* orthorhombic RbPrCdSe₃ (Cmcm): r2SCAN+rVV10 enthalpy of formation -1.57 eV atom⁻¹
* monoclinic Na₂BiSbS₄ (P2₁/m): r²SCAN enthalpy of formation -0.82 eV atom⁻¹
* ScNb3O6 (R-3): r2SCANh enthalpy of formation -2.90 eV atom⁻¹
* rhombohedral Dy₆BiO₁₂ (R-3): r²SCAN enthalpy of formation -3.28 eV atom⁻¹
* hexagonal lithium peroxide (P-62m): r²SCAN enthalpy of formation -1.52 eV atom⁻¹; vs expt.: Li2O2 (P63/mmc): formation enthalpy -151.7 kcal/mol (298 K)
* trigonal hafnium sulphate (P-3m1): optB86b-vdW enthalpy of formation -1.97 eV atom⁻¹
* orthorhombic Er₁₅Ga₂Si₁₄ (Pmma): r2SCAN+rVV10 enthalpy of formation -0.90 eV atom⁻¹
* Zr2TiN4 (Pnma): r²SCAN enthalpy of formation -1.72 eV atom⁻¹
* triclinic Sc₇Sb₉S₂₄ (P1): r2SCANh enthalpy of formation -1.09 eV atom⁻¹
* cubic distrontium germanide (Fm-3m): r²SCAN enthalpy of formation -0.64 eV atom⁻¹
* trigonal Ag₂GaAlO₄ (P-3m1): r²SCAN enthalpy of formation -1.79 eV atom⁻¹
* cubic La₃Sc₂Al₃O₁₂ (Ia-3d): HSE06 enthalpy of formation -3.51 eV atom⁻¹
* orthorhombic lanthanum niobate (Cmc2₁): r²SCAN enthalpy of formation -3.39 eV atom⁻¹
* rhombohedral actinium nitride (R3m): optB86b-vdW enthalpy of formation -1.26 eV atom⁻¹
* TiWO4 (Cmmm): r2SCAN+rVV10 enthalpy of formation -2.71 eV atom⁻¹
* orthorhombic GeSO₄ (Pnma): r2SCAN+rVV10 enthalpy of formation -1.39 eV atom⁻¹
* trigonal KBaSnNb₃O₉ (P3m1): r²SCAN enthalpy of formation -2.67 eV atom⁻¹
* Zr3TiPt2N (Fd-3m): r²SCAN enthalpy of formation -1.33 eV atom⁻¹
* Mg4Si3As6Te (R3): r2SCANh enthalpy of formation -0.49 eV atom⁻¹
* tetragonal PtPaSe (P4/nmm): LDA enthalpy of formation -1.21 eV atom⁻¹
* cubic Zn₄B₆O₁₃ (I-43m): r²SCAN enthalpy of formation -2.29 eV atom⁻¹
* triclinic Y₆BeI₁₂ (P-1): r²SCAN enthalpy of formation -1.35 eV atom⁻¹
* hexagonal HfTaN₂ (P6₃/mmc): r²SCAN enthalpy of formation -1.47 eV atom⁻¹
* MgIn (P4/mmm): GGA-PBEsol enthalpy of formation -0.12 eV atom⁻¹
* monoclinic NdCrOS₂ (C2/m): r²SCAN enthalpy of formation -2.23 eV atom⁻¹
* chalcopyrite CuBSe2 (I-42d): HSEsol enthalpy of formation -0.27 eV atom⁻¹
* hexagonal molybdenum disilicide (P6₂22): r²SCAN enthalpy of formation -0.46 eV atom⁻¹; vs expt.: MoSi2 (I4/mmm): formation enthalpy -132 kJ/mol
* berlinite (aluminum orthophosphate) (P3₁21): r²SCAN enthalpy of formation -2.83 eV atom⁻¹; vs expt.: formation enthalpy -1734 kJ/mol (hexagonal, 298.15 K)
* SrThAsP (F-43m): r2SCAN+rVV10 enthalpy of formation -1.62 eV atom⁻¹
* orthorhombic germanium monosulfide (Pnma): r2SCAN+D4 enthalpy of formation -0.24 eV atom⁻¹; vs expt.: formation enthalpy -69 kJ/mol (orthorhombic)
* Ni2InP (Pmmn): GGA-PBEsol enthalpy of formation -0.45 eV atom⁻¹
* monoclinic CdZnGa₃As₃S₂ (Cm): HSEsol enthalpy of formation -0.59 eV atom⁻¹